DFT results

Compound & Case & Theory & Remark & Result \\
\hline
post-reaction complex of the gas-phase protolysis TaH$_{3}$I$_{2}$ + H$_{2}$ → TaH$_{4}$I + HI & singlet spin state & ωB97X-D3(BJ) & - & ΔS(298 K, 1 bar) relative to separated reactants -112.1 J/(mol K); sum of Hirshfeld charges on the atoms of the first reactant 0.07 e \\
the reactant complex of the gas-phase abstraction Ir(EtCp)(CO)2 + H → Ir(cyclo[C(CH2CH2)CHCHCHCH])(CO)2 + H2 & doublet & ωB97X-D3(BJ) & - & ΔS(298 K, 1 bar) relative to separated reactants -95.8 J/(mol K); bond length d_Ir–H of the additional bond between the two reacting species 1.59 Å; Mayer bond order (MBO) of the additional Ir–H bond linking the reactants 0.85; sum of Hirshfeld charges on the atoms of the first reactant 0.04 e; fragment spin population of reactant 1 1.00 \\
reactant complex of the gas-phase ligand exchange RhCl3 + Al(N(CH3)2)3 → Rh(N(CH3)2)Cl2 + Al(N(CH3)2)2Cl & singlet spin state & ωB97X-D3(BJ) & a ground state's spin is unsure & ΔS(298 K, 1 bar) relative to separated reactants -233.1 J/(mol K) \\
pre-reactive complex in the gas-phase reaction of InF$_{3}$ with CH$_{3}$C(O)OH forming In(CH$_{3}$C(O)O)F$_{2}$ and HF & singlet spin state & ωB97X-D3(BJ) & - & ΔS(298 K, 1 bar) relative to separated reactants -162.2 J/(mol K); sum of Hirshfeld charges on the atoms of the first reactant -0.17 e \\
the reactant complex of the gas-phase protolysis MoOCl4 + CH3SH → MoO(CH3S)Cl3 + HCl & singlet & ωB97X-D3(BJ) & - & ΔS(298 K, 1 bar) relative to separated reactants -153.7 J/(mol K); sum of Hirshfeld charges on the atoms of the first reactant -0.15 e \\
an intermediate of the gas-phase oxidative addition Ni(CO)3 + HBr → NiHBr(CO)3 & singlet, with both the old and the new bonds & ωB97X-D3(BJ) & - & ΔS(298 K, 1 bar) relative to separated reactants -119.4 J/(mol K); sum of Hirshfeld charges on the atoms of the first reactant -0.06 e \\
prereaction complex for gas-phase formation of Zn(NH$_{2}$)$_{2}$ and C$_{2}$H$_{6}$ from Zn(C$_{2}$H$_{5}$)(NH$_{2}$) and NH$_{3}$ by protonolysis & singlet spin state & ωB97X-D3(BJ) & - & ΔS(298 K, 1 bar) relative to separated reactants -134.6 J/(mol K); sum of Hirshfeld charges on the atoms of the first reactant -0.19 e \\
ligand-transfer intermediate in the gas-phase reaction Rh(CH$_{2}$CHCH$_{2}$)(CO)$_{2}$ + SiCl(CH$_{3}$)$_{3}$ → RhCl(CO)$_{2}$ + Si(CH$_{2}$CHCH$_{2}$)(CH$_{3}$)$_{3}$ & singlet, Rh–C not yet broken, Rh–Cl already formed, no other reacting bond present & ωB97X-D3(BJ) & - & ΔS(298 K, 1 bar) relative to separated reactants -184.2 J/(mol K); bond length d_Rh–Si of the additional bond between the two reacting species 2.39 Å; Mayer bond order (MBO) of the additional Rh–Si bond linking the reactants 0.71; sum of Hirshfeld charges on the atoms of the first reactant 0.32 e \\
an intermediate of the gas-phase ligand exchange WBr5 + AlH(CH3)2 → WHBr4 + Al(CH3)2Br & doublet, with both the old and the new bonds, off the path & ωB97X-D3(BJ) (ωB97X-V for some structures) & - & ΔS(298 K, 1 bar) relative to separated reactants -178.5 J/(mol K) \\
product complex of the gas-phase ligand exchange Hf(N(CH3)2)3Cp + Si2H6 → HfH(N(CH3)2)2Cp + CH3N(CH3)SiH2SiH3 & singlet spin state & ωB97X-D3(BJ) & - & ΔS(298 K, 1 bar) relative to separated reactants -208.5 J/(mol K); bond length d_Hf–Si of the additional bond between the two reacting species 3.19 Å; Mayer bond order (MBO) of the additional Hf–Si bond linking the reactants 0.19; sum of Hirshfeld charges on the atoms of the first reactant 0.19 e \\
the reactant complex of the gas-phase ligand exchange CuI + SiH(CH3)3 → CuH + SiI(CH3)3 & singlet & ωB97X-D3(BJ) & - & ΔS(298 K, 1 bar) relative to separated reactants -132.7 J/(mol K); bond length d_Cu–Si of the additional bond between the two reacting species 2.51 Å; Mayer bond order (MBO) of the additional Cu–Si bond linking the reactants 0.38; sum of Hirshfeld charges on the atoms of the first reactant -0.14 e \\
encounter complex for gas-phase conversion of MoH(O)$_{2}$Br and AlH$_{3}$ into MoH$_{2}$(O)$_{2}$ and AlH$_{2}$Br by ligand exchange & singlet spin state & ωB97X-D3(BJ) & - & ΔS(298 K, 1 bar) relative to separated reactants -151.5 J/(mol K); bond length d_Mo–Al of the additional bond between the two reacting species 2.81 Å; Mayer bond order (MBO) of the additional Mo–Al bond linking the reactants 0.23; bond length d_O–Al of the additional bond between the two reacting species 1.92 Å; Mayer bond order (MBO) of the additional O–Al bond linking the reactants 0.57; sum of Hirshfeld charges on the atoms of the first reactant 0.07 e \\
product complex of the gas-phase abstraction Cu(Me-amd) + O → Cu(CH3NC(CH3)NCH2) + OH & triplet; Me-amd: N,N'-dimethylacetamidinate & ωB97X-D3(BJ) & - & ΔS(298 K, 1 bar) relative to separated reactants -118.2 J/(mol K); bond length d_Cu–O of the additional bond between the two reacting species 1.78 Å; Mayer bond order (MBO) of the additional Cu–O bond linking the reactants 1.08; sum of Hirshfeld charges on the atoms of the first reactant 0.49 e; fragment spin population of reactant 1 1.83 \\
reactant complex of the gas-phase abstraction Rh(EtCp)(chd) + F → Rh(cyclo[CH2CHCHCHCHCH])(EtCp) + HF & doublet; chd: 1,3-cyclohexadiene & ωB97X-D3(BJ) & - & ΔS(298 K, 1 bar) relative to separated reactants -111.6 J/(mol K); bond length d_Rh–F of the additional bond between the two reacting species 1.97 Å; Mayer bond order (MBO) of the additional Rh–F bond linking the reactants 0.55; sum of Hirshfeld charges on the atoms of the first reactant 0.36 e; fragment spin population of reactant 1 0.94 \\
encounter complex for gas-phase conversion of Ru(CH$_{3}$)F$_{4}$ and Al(CH$_{3}$)$_{3}$ into Ru(CH$_{3}$)$_{2}$F$_{3}$ and Al(CH$_{3}$)$_{2}$F by ligand exchange & S = 3/2 & ωB97X-D3(BJ) & - & ΔS(298 K, 1 bar) relative to separated reactants -152.3 J/(mol K); sum of Hirshfeld charges on the atoms of the first reactant -0.41 e; fragment spin population of reactant 1 2.01 \\
intermediate of the gas-phase ligand exchange Ir(acac)(cod) + SiH(CH3)3 → IrH(cod) + Si(CH3)3(OC(CH3)(CHC(CH3)(O))) & singlet, whose only reacting bonds are the old Ir-O and the new Ir-H; acac: acetylacetonate, cod: 1,5-cyclooctadiene & ωB97X-D3(BJ) & - & ΔS(298 K, 1 bar) relative to separated reactants -179.1 J/(mol K); bond length d_Ir–Si of the additional bond between the two reacting species 2.35 Å; Mayer bond order (MBO) of the additional Ir–Si bond linking the reactants 0.83; sum of Hirshfeld charges on the atoms of the first reactant 0.13 e \\
product-side complex on the gas-phase ligand-exchange pathway from NbH$_{2}$F$_{3}$ + AlH$_{3}$ to NbH$_{3}$F$_{2}$ + AlH$_{2}$F & singlet spin state & ωB97X-D3(BJ) & - & ΔS(298 K, 1 bar) relative to separated reactants -141.4 J/(mol K); bond length d_F–Al of the additional bond between the two reacting species 1.86 Å; Mayer bond order (MBO) of the additional F–Al bond linking the reactants 0.53; sum of Hirshfeld charges on the atoms of the first reactant -0.05 e \\
the reactant complex of the gas-phase abstraction Zr(N(CH3)2)4 + H → Zr(CH3NCH2)(N(CH3)2)3 + H2 & doublet & ωB97X-D3(BJ) & - & ΔS(298 K, 1 bar) relative to separated reactants -113.0 J/(mol K); bond length d_Zr–H of the additional bond between the two reacting species 2.00 Å; Mayer bond order (MBO) of the additional Zr–H bond linking the reactants 0.62; bond length d_N–H of the additional bond between the two reacting species 1.92 Å; Mayer bond order (MBO) of the additional N–H bond linking the reactants 0.20; sum of Hirshfeld charges on the atoms of the first reactant 0.09 e \\
reactant complex of the gas-phase abstraction Ir(acac)3 + OH → Ir(CH3C(O)CHC(CH2)O)(acac)2 + H2O & doublet; acac: acetylacetonate & ωB97X-D3(BJ) & - & ΔS(298 K, 1 bar) relative to separated reactants -122.1 J/(mol K); bond length d_C–O of the additional bond between the two reacting species 2.33 Å; Mayer bond order (MBO) of the additional C–O bond linking the reactants 0.22; sum of Hirshfeld charges on the atoms of the first reactant 0.17 e; fragment spin population of reactant 1 0.23 \\
product-side complex on the gas-phase ligand-exchange pathway from GaH(C$_{2}$H$_{5}$)$_{2}$ + BH$_{3}$ to GaH$_{2}$(C$_{2}$H$_{5}$) + BH$_{2}$CH$_{2}$CH$_{3}$ & singlet spin state & ωB97X-D3(BJ) & - & ΔS(298 K, 1 bar) relative to separated reactants -166.2 J/(mol K); bond length d_Ga–B of the additional bond between the two reacting species 2.22 Å; Mayer bond order (MBO) of the additional Ga–B bond linking the reactants 0.36; bond length d_Ga–H of the additional bond between the two reacting species 1.77 Å; Mayer bond order (MBO) of the additional Ga–H bond linking the reactants 0.43; sum of Hirshfeld charges on the atoms of the first reactant 0.16 e \\
reactant complex of the gas-phase ligand exchange ScCp2Cl + SiH3N(CH3)2 → Sc(N(CH3)2)Cp2 + SiH3Cl & singlet spin state & ωB97X-D3(BJ) & - & ΔS(298 K, 1 bar) relative to separated reactants -222.1 J/(mol K); sum of Hirshfeld charges on the atoms of the first reactant -0.16 e \\
intermediate complex in the gas-phase insertion reaction of NbF$_{5}$ with GeH$_{2}$ forming Nb(GeH$_{2}$F)F$_{4}$ & 2S+1 = 1, both reactant-side and product-side bonds present & ωB97X-D3(BJ) & - & ΔS(298 K, 1 bar) relative to separated reactants -150.1 J/(mol K); sum of Hirshfeld charges on the atoms of the first reactant -0.19 e \\
initial complex of Ta(CH3)3Cl2 with AlCl3 on the gas-phase ligand-exchange pathway to Ta(CH3)2Cl3 + Al(CH3)Cl2 & total electron spin 0 & ωB97X-D3(BJ) & - & ΔS(298 K, 1 bar) relative to separated reactants -181.1 J/(mol K); bond length d_Cl–Al of the additional bond between the two reacting species 2.25 Å; Mayer bond order (MBO) of the additional Cl–Al bond linking the reactants 0.70; sum of Hirshfeld charges on the atoms of the first reactant 0.18 e \\